Calculated properties

## MgCd2Zn2Te5 (space group Imm2)
r2SCAN meta-GGA results
directional harmonic mean hole mass ⟨1/m<sub>h</sub>*⟩⁻¹: 0.279 mₑ